DFT results

## ZrNb₁₂N (I4/mmm), spin-orbit: if heavy
anisotropic Eliashberg theory in r²SCAN results
superconducting temperature by anisotropic Eliashberg theory in r2SCAN, with any correction for spin-orbit coupling: 13.6 K